Computed values

## gaseous InMe(CF3), name: methyl(trifluoromethyl)indium
CCSD(T)//ωB97X-D3(BJ) results
remark: not checked against measurements
vertical ionization energy: 7.84 eV
adiabatic ionization energy: 6.80 eV
vertical electron affinity: 1.64 eV
adiabatic electron affinity: 2.16 eV
anion vertical detachment energy: 2.48 eV

## gaseous CuF, name: copper monofluoride
ωB97M-V//ωB97X-D3(BJ) results
remark: the double hybrid and the other functionals disagree; may be wrong, to judge by measurements
vertical ionization energy: 10.45 eV

## gaseous TiF2(NMe2)2, name: bis(dimethylamido)difluorotitanium
ωB97M-V//ωB97X-D3(BJ) results
remark: not checked against measurements
vertical ionization energy: 8.46 eV
adiabatic ionization energy: 7.70 eV
adiabatic electron affinity: 0.92 eV
anion vertical detachment energy: 1.54 eV

## gaseous GeMe(NMe2), name: (dimethylamido)(methyl)germanium
CCSD(T)//ωB97X-D3(BJ) results
remark: not checked against measurements
vertical ionization energy: 8.27 eV
adiabatic ionization energy: 7.88 eV
adiabatic electron affinity: 0.07 eV
anion vertical detachment energy: 0.42 eV

## gaseous CuF(dmap), name: (1-dimethylamino-2-propoxo)fluorocopper
r²SCAN-D4//ωB97X-D3(BJ) results
remark: not checked against measurements
vertical ionization energy: 8.22 eV
adiabatic electron affinity: 1.63 eV

## gaseous NHtBu, name: tert-butylaminyl radical
CCSD(T)//ωB97X-D3(BJ) results
remark: not checked against measurements
vertical ionization energy: 9.89 eV
adiabatic ionization energy (the cation is rearranged): 5.04 eV
vertical electron affinity: 0.66 eV
anion vertical detachment energy: 0.89 eV

## gaseous Ta(iPr)F4, name: tetrafluoro(isopropyl)tantalum
r²SCAN-D4//ωB97X-D3(BJ) results
remark: not checked against measurements
vertical ionization energy: 10.10 eV
adiabatic ionization energy: 8.71 eV
vertical electron affinity: 0.38 eV
adiabatic electron affinity: 0.81 eV
anion vertical detachment energy: 1.75 eV

## gaseous SnMe2(NH2), name: amidodimethyltin
B2GP-PLYP-D3(BJ)//ωB97X-D3(BJ) results
remark: not checked against measurements
vertical ionization energy: 7.00 eV
adiabatic ionization energy: 6.16 eV
vertical electron affinity: 0.96 eV
adiabatic electron affinity: 1.63 eV
anion vertical detachment energy: 2.20 eV

## gaseous SeOCl, name: chlorooxoselenium
B2GP-PLYP-D3(BJ)//ωB97X-D3(BJ) results
remark: not checked against measurements
vertical ionization energy: 9.48 eV
adiabatic ionization energy: 9.42 eV
vertical electron affinity: 1.77 eV

## gaseous PbS2, name: lead disulfide
ωB97M-V//ωB97X-D3(BJ) results
remark: not checked against measurements
vertical ionization energy: 9.56 eV
adiabatic ionization energy: 9.45 eV
vertical electron affinity: 1.13 eV
adiabatic electron affinity: 2.37 eV

## gaseous AlCl3(AsH3), name: (arsine)trichloroaluminium
r²SCAN-D4//ωB97X-D3(BJ) results
remark: not checked against measurements
vertical ionization energy: 10.30 eV
adiabatic electron affinity: 1.12 eV
anion vertical detachment energy: 2.46 eV

## gaseous GaF3(SMe2), name: (dimethyl sulfide)trifluorogallium
B2GP-PLYP-D3(BJ)//ωB97X-D3(BJ) results
remark: not checked against measurements
vertical ionization energy: 11.11 eV
adiabatic ionization energy (the cation is in loosely held pieces): 9.57 eV
adiabatic electron affinity (the anion is in loosely held pieces): 1.16 eV
anion vertical detachment energy (the anion is in loosely held pieces): 4.89 eV

## gaseous W(CO)2(NO), name: dicarbonyl(nitrosyl)tungsten
ωB97M-V//ωB97X-D3(BJ) results
remark: not checked against measurements
vertical ionization energy: 7.21 eV
adiabatic ionization energy: 6.78 eV
vertical electron affinity: 1.72 eV

## gaseous MoO2Cl2(OMe2), name: dichloro(dimethyl ether)dioxomolybdenum
B2GP-PLYP-D3(BJ)//ωB97X-D3(BJ) results
remark: not checked against measurements
vertical ionization energy: 10.97 eV
adiabatic ionization energy (the cation is in loosely held pieces): 9.92 eV
vertical electron affinity: 0.96 eV
adiabatic electron affinity (the anion is in loosely held pieces): 2.09 eV
anion vertical detachment energy (the anion is in loosely held pieces): 2.90 eV

## gaseous BH2(OtBu), name: (tert-butoxy)borane
r²SCAN-D4//ωB97X-D3(BJ) results
remark: not checked against measurements
vertical ionization energy: 9.93 eV
adiabatic ionization energy: 9.31 eV

## gaseous Co(CO)3, name: tricarbonylcobalt
r²SCAN-D4//ωB97X-D3(BJ) results
vertical ionization energy: 8.31 eV
adiabatic ionization energy: 7.81 eV

## gaseous ZrCpBr2, name: dibromo(cyclopentadienyl)zirconium
B2GP-PLYP-D3(BJ)//ωB97X-D3(BJ) results
remark: not checked against measurements
vertical ionization energy: 6.83 eV
adiabatic ionization energy: 6.78 eV
vertical electron affinity: 0.77 eV

## gaseous Si(OEt), name: ethoxosilicon
r²SCAN-D4//ωB97X-D3(BJ) results
remark: not checked against measurements
vertical ionization energy: 6.79 eV
adiabatic ionization energy: 6.24 eV
vertical electron affinity: 0.49 eV
adiabatic electron affinity: 0.62 eV
anion vertical detachment energy: 0.74 eV

## gaseous RuF4, name: ruthenium tetrafluoride
PBE0-D3(BJ)//ωB97X-D3(BJ) results
remark: not checked against measurements
vertical ionization energy: 12.56 eV
vertical electron affinity: 3.88 eV
adiabatic electron affinity: 4.25 eV
anion vertical detachment energy: 4.41 eV

## gaseous RuEt, name: ethylruthenium
B2GP-PLYP-D3(BJ)//ωB97X-D3(BJ) results
remark: not checked against measurements; a species has a lower, rearranged form
vertical ionization energy: 7.26 eV
adiabatic ionization energy (the cation is rearranged): 6.72 eV
vertical electron affinity: 0.54 eV
adiabatic electron affinity: 0.56 eV

## gaseous ScS, name: scandium monosulfide
r²SCAN-D4//ωB97X-D3(BJ) results
remark: not checked against measurements
vertical ionization energy: 6.51 eV
adiabatic ionization energy: 6.52 eV
vertical electron affinity: 1.27 eV
adiabatic electron affinity: 1.32 eV
anion vertical detachment energy: 1.33 eV

## gaseous ZrF3(OH), name: trifluoro(hydroxo)zirconium
r²SCAN-D4//ωB97X-D3(BJ) results
remark: not checked against measurements
vertical ionization energy: 12.39 eV
adiabatic ionization energy: 11.64 eV
adiabatic electron affinity: 0.26 eV
anion vertical detachment energy: 1.44 eV

## gaseous CoCl2(NHMe2), name: dichloro(dimethylamine)cobalt
PBE0-D3(BJ)//ωB97X-D3(BJ) results
remark: not checked against measurements
vertical ionization energy: 9.02 eV
adiabatic ionization energy: 8.78 eV
vertical electron affinity: 1.13 eV
adiabatic electron affinity (the anion is in loosely held pieces): 1.41 eV
anion vertical detachment energy (the anion is in loosely held pieces): 2.81 eV

## gaseous SiH3(iBu), name: isobutylsilane
r²SCAN-D4//ωB97X-D3(BJ) results
remark: not checked against measurements
vertical ionization energy: 10.13 eV
adiabatic ionization energy: 9.24 eV